Computed values

r2SCAN gives a Zn atom (bonded to 4 O; 3.37 Å from the defect) at an O vacancy (charge +2; the missing O was bonded to 1 In and 1 Ga; nearest metals In at 2.3 Å, Zn at 2.9 Å, Ga at 3.1 Å, In at 3.2 Å and In at 3.3 Å) in a-InGaZnO4 (cooling rate 3 K/ps) (remark: such values missed their lab check; a learned potential made the glass; includes a lasting rearrangement of the glass) a C_Q (e²qQ/h) of ⁶⁷Zn of -20.6 MHz and an electric field gradient asymmetry parameter of 0.41.
HSE06 on r²SCAN geometries predicts that a Zn atom (neighbours O at 1.93, 1.98 and 2.04 Å; H at 1.70 Å; nearest metal In at 2.88 Å; 1.7 Å from the defect) at an O vacancy holding one H (charge -1; as H on metal; the missing O was bonded to 2 In, 1 Ga and 1 Zn; nearest metals In at 1.7 Å, Zn at 2.2 Å, Ga at 2.3 Å, In at 3.1 Å and Ga at 3.4 Å) in amorphous In-Ga-Zn-O (In:Ga:Zn = 2:3:1) (remark: such values missed their lab check; a learned potential made the glass; it may ionize in a larger cell; metals trap two of the electrons, and in HSE06 such forms are almost never as stable as charge +1) has a C_Q (e²qQ/h) of ⁶⁷Zn of -18.4 MHz and an electric field gradient asymmetry parameter of 0.80.
LAK on r²SCAN geometries gives a Zn atom (bonded to 4 O; 2.90 Å from the defect) at interstitial H (charge +1; as a hydroxyl; nearest metals Zn at 2.4 Å, Ga at 2.5 Å, In at 2.7 Å, Zn at 2.8 Å and Zn at 2.9 Å) in amorphous In-Ga-Zn-O (In:Ga:Zn = 1:2:1) (remark: such values missed their lab check; a learned potential made the glass) a C_Q (e²qQ/h) of ⁶⁷Zn of -24.4 MHz.
r2SCAN gives a Zn atom (bonded to 4 O; 1.83 Å from the defect) at an O vacancy (charge +2; the missing O was bonded to 2 Ga and 1 Zn; nearest metals Zn at 1.8 Å, Ga at 2.0 Å, Ga at 2.4 Å, Ga at 3.0 Å and Zn at 3.2 Å) in amorphous Ga-Zn oxide (Ga:Zn = 1:1) (remark: such values missed their lab check; a learned potential made the glass) a C_Q (e²qQ/h) of ⁶⁷Zn of 33.5 MHz and an electric field gradient asymmetry parameter of 0.45.
HSE06 on r²SCAN geometries gives a Zn atom (bonded to 5 O; 3.12 Å from the defect) at interstitial H (charge -1; as a hydroxyl; nearest metals Zn at 2.4 Å, Zn at 2.4 Å, Ga at 2.5 Å, Zn at 2.9 Å and Zn at 3.1 Å) in amorphous Ga-Zn oxide (Ga:Zn = 1:2) (remark: such values missed their lab check; a learned potential made the glass; metals trap two of the electrons, and in HSE06 such forms are almost never as stable as charge +1; includes a lasting rearrangement of the glass) a C_Q (e²qQ/h) of ⁶⁷Zn of 15.6 MHz.
HSE06 on r²SCAN geometries gives a Zn atom (bonded to 4 O; 3.17 Å from the defect) at an O vacancy (charge +2; the missing O was bonded to 1 Ga and 2 Zn; nearest metals Ga at 1.8 Å, Zn at 2.1 Å, Zn at 2.5 Å, Zn at 3.2 Å and Zn at 3.6 Å) in a-Ga-Zn-O (cation ratio Ga:Zn = 1:5) (remark: such values missed their lab check; a learned potential made the glass) a C_Q (e²qQ/h) of ⁶⁷Zn of -24.4 MHz.
r2SCAN predicts that a Zn atom (bonded to 5 O; 3.97 Å from the defect) at interstitial H (charge +1; as a hydroxyl; nearest metals Zn at 2.5 Å, Zn at 2.5 Å, Zn at 2.5 Å, Zn at 2.6 Å and Zn at 2.8 Å) in amorphous In-Ga-Zn-O (In:Ga:Zn = 5:1:6) (remark: such values missed their lab check; a learned potential made the glass; includes a lasting rearrangement of the glass; the sign means little, as η is near 1) has a C_Q (e²qQ/h) of ⁶⁷Zn of -24.4 MHz and an electric field gradient asymmetry parameter of 0.96.
r2SCAN gives a Zn atom (bonded to 5 O; to 4 O without the defect; 2.19 Å from the defect) at an O vacancy (charge +2; the missing O was bonded to 2 Ga and 1 Zn; nearest metals Ga at 1.4 Å, Zn at 2.2 Å, Ga at 2.5 Å, Zn at 2.7 Å and Zn at 2.8 Å) in amorphous In-Ga-Zn-O (In:Ga:Zn = 2:1:3) (remark: such values missed their lab check; a learned potential made the glass; includes a lasting rearrangement of the glass) a C_Q (e²qQ/h) of ⁶⁷Zn of 10.9 MHz and an electric field gradient asymmetry parameter of 0.18.
LAK on r²SCAN geometries gives a Zn atom (bonded to 4 O; 3.84 Å from the defect) at an O vacancy (charge 0; the missing O was bonded to 1 In and 3 Zn; nearest metals In at 1.7 Å, Zn at 1.8 Å, Zn at 2.1 Å, Zn at 2.5 Å and In at 3.3 Å) in a-In-Zn-O (cation ratio In:Zn = 1:3) (remark: such values missed their lab check; a learned potential made the glass; it may ionize in a larger cell) a C_Q (e²qQ/h) of ⁶⁷Zn of 11.8 MHz.
LAK on r²SCAN geometries gives a Zn atom (bonded to 4 O; 3.52 Å from the defect) at an O vacancy (charge 0; the missing O was bonded to 4 In; nearest metals In at 1.9 Å, In at 2.3 Å, In at 2.6 Å, In at 2.6 Å and In at 2.8 Å) in amorphous In-Ga-Zn-O (In:Ga:Zn = 3:1:1) (remark: such values missed their lab check; a learned potential made the glass; it may ionize in a larger cell; the sign means little, as η is near 1) a C_Q (e²qQ/h) of ⁶⁷Zn of 14.1 MHz.
LAK on r²SCAN geometries gives a Zn atom (bonded to 3 O; to 4 O without the defect; 2.58 Å from the defect) at an O vacancy with one H 3.5 Å away (charge -1; as H on metal; the missing O was bonded to 1 In and 3 Zn; the metals nearest to the vacant site are In at 1.6 Å, Zn at 1.9 Å, Zn at 2.6 Å, Zn at 2.6 Å and Zn at 3.0 Å) in amorphous In-Zn oxide (In:Zn = 1:5) (remark: such values missed their lab check; a learned potential made the glass; metals trap two of the electrons, and in HSE06 such forms are almost never as stable as charge +1; includes a lasting rearrangement of the glass) a C_Q (e²qQ/h) of ⁶⁷Zn of 54.9 MHz.
r²SCAN with semicore states predicts that a Zn atom (bonded to 4 O at 1.90 to 2.11 Å) in amorphous In-Ga-Zn oxide (In:Ga:Zn = 1:1:2) (defect-free, quenched sample 7) (remark: such values missed their lab check; a learned potential made the glass) has a C_Q (e²qQ/h) of ⁶⁷Zn of 28.6 MHz.
HSE06 on r²SCAN geometries predicts that a Zn atom (bonded to 4 O; 3.29 Å from the defect) at interstitial H (charge +1; as a hydroxyl; nearest metals Zn at 2.4 Å, Zn at 2.5 Å, In at 2.7 Å, In at 2.7 Å and Zn at 3.0 Å) in a-In-Zn-O (cation ratio In:Zn = 1:2) (remark: such values missed their lab check; a learned potential made the glass; the sign means little, as η is near 1) has a C_Q (e²qQ/h) of ⁶⁷Zn of -10.2 MHz.
LAK on r²SCAN geometries gives a Zn atom (bonded to 4 O; 3.88 Å from the defect) at interstitial H (charge +1; as a hydroxyl; nearest metals Zn at 2.4 Å, Ga at 2.4 Å, Zn at 2.6 Å, In at 2.7 Å and Ga at 2.8 Å) in amorphous In-Ga-Zn-O (In:Ga:Zn = 1:1:4) (remark: such values missed their lab check; a learned potential made the glass; includes a lasting rearrangement of the glass) a C_Q (e²qQ/h) of ⁶⁷Zn of -17.1 MHz.
LAK on r²SCAN geometries predicts that a Zn atom (bonded to 4 O and 1 H; to 4 O without the defect; 1.93 Å from the defect) at an O vacancy holding one H (charge -1; as H on metal; the missing O was bonded to 1 In, 1 Ga and 1 Zn; nearest metals Ga at 1.8 Å, Zn at 1.9 Å, Zn at 2.5 Å, In at 2.7 Å and Ga at 3.6 Å) in amorphous In-Ga-Zn-O (In:Ga:Zn = 2:1:2) (remark: such values missed their lab check; a learned potential made the glass; it may ionize in a larger cell; metals trap two of the electrons, and in HSE06 such forms are almost never as stable as charge +1) has a C_Q (e²qQ/h) of ⁶⁷Zn of 17.5 MHz.
r²SCAN with semicore states predicts that a Zn atom (bonded to 4 O at 1.98 to 2.03 Å) in amorphous In-Ga-Zn oxide (In:Ga:Zn = 1:3:6) (defect-free, quenched sample 8) (remark: such values missed their lab check; a learned potential made the glass) has a C_Q (e²qQ/h) of ⁶⁷Zn of -15.8 MHz.
r2SCAN gives a Zn atom (bonded to 5 O; 3.91 Å from the defect) at an O vacancy holding one H (charge -1; as H on metal; the missing O was bonded to 2 In, 1 Ga and 1 Zn; nearest metals Zn at 1.8 Å, Ga at 2.0 Å, In at 2.2 Å, In at 2.6 Å and In at 3.3 Å) in amorphous In-Ga-Zn-O (In:Ga:Zn = 3:2:1) (remark: such values missed their lab check; a learned potential made the glass; it may ionize in a larger cell; metals trap two of the electrons, and in HSE06 such forms are almost never as stable as charge +1; includes a lasting rearrangement of the glass) a C_Q (e²qQ/h) of ⁶⁷Zn of -10.7 MHz and an electric field gradient asymmetry parameter of 0.28.
HSE06 on r²SCAN geometries gives a Zn atom (bonded to 5 O; 3.51 Å from the defect) at an O vacancy holding one H (charge -1; as H on metal; the missing O was bonded to 2 Ga and 1 Zn; nearest metals Ga at 1.5 Å, Ga at 1.5 Å, Zn at 2.1 Å, Zn at 3.5 Å and Zn at 3.6 Å) in amorphous In-Ga-Zn-O (In:Ga:Zn = 1:4:1) (remark: such values missed their lab check; a learned potential made the glass; metals trap two of the electrons, and in HSE06 such forms are almost never as stable as charge +1) a C_Q (e²qQ/h) of ⁶⁷Zn of 22.4 MHz.
LAK on r²SCAN geometries gives a Zn atom (bonded to 4 O; 3.25 Å from the defect) at interstitial H (charge -1; as a hydroxyl; nearest metals Zn at 2.4 Å, Ga at 2.4 Å, Ga at 2.4 Å, Zn at 2.5 Å and Ga at 2.6 Å) in a-Ga-Zn-O (cation ratio Ga:Zn = 2:1) (remark: such values missed their lab check; a learned potential made the glass; metals trap two of the electrons; includes a lasting rearrangement of the glass) a C_Q (e²qQ/h) of ⁶⁷Zn of -27.1 MHz.
r2SCAN gives a Zn atom (bonded to 4 O; 2.76 Å from the defect) at interstitial H (charge +1; as a hydroxyl; nearest metals Zn at 2.4 Å, In at 2.6 Å, Zn at 2.8 Å, In at 2.9 Å and In at 2.9 Å) in a-In-Zn-O (cation ratio In:Zn = 2:1) (remark: such values missed their lab check; a learned potential made the glass; the sign means little, as η is near 1) a C_Q (e²qQ/h) of ⁶⁷Zn of -14.5 MHz and an electric field gradient asymmetry parameter of 0.94.
r2SCAN predicts that a Zn atom (bonded to 4 O; 3.35 Å from the defect) at interstitial H (charge -1; as H on metal; nearest metals In at 1.8 Å, In at 1.9 Å, Zn at 2.8 Å, Ga at 2.9 Å and Zn at 3.2 Å) in amorphous In-Ga-Zn-O (In:Ga:Zn = 5:1:3) (remark: such values missed their lab check; a learned potential made the glass; usually not the lowest form at this charge) has a C_Q (e²qQ/h) of ⁶⁷Zn of -28.9 MHz and an electric field gradient asymmetry parameter of 0.84.
HSE06 on r²SCAN geometries predicts that a Zn atom (bonded to 4 O; 2.05 Å from the defect) at an O vacancy with one H 3.6 Å away (charge -1; as H on metal; the missing O was bonded to 1 In and 3 Zn; the metals nearest to the vacant site are In at 2.0 Å, Zn at 2.1 Å, In at 2.4 Å, In at 2.6 Å and Zn at 3.1 Å) in a-In-Zn-O (cation ratio In:Zn = 1:1) (remark: such values missed their lab check; a learned potential made the glass; it may ionize in a larger cell; metals trap two of the electrons, and in HSE06 such forms are almost never as stable as charge +1) has a C_Q (e²qQ/h) of ⁶⁷Zn of 18.5 MHz.
HSE06 on r²SCAN geometries predicts that a Zn atom (bonded to 4 O; 3.07 Å from the defect) at interstitial H (charge +1; as a hydroxyl; nearest metals Ga at 2.7 Å, Ga at 2.7 Å, In at 2.8 Å, In at 2.8 Å and In at 3.0 Å) in amorphous In-Ga-Zn-O (In:Ga:Zn = 4:1:1) (remark: such values missed their lab check; a learned potential made the glass) has a C_Q (e²qQ/h) of ⁶⁷Zn of 24.6 MHz.